DFT results

When atomic F adsorbed on bare θ-TaN(0001), ending in Ta (coverage 1.12 per nm²) is calculated with vdW-DF2 (remark: the surface is metastable, as it has a lower form), the shortest bond from adsorbate F to surface Ta is 2.25 Å.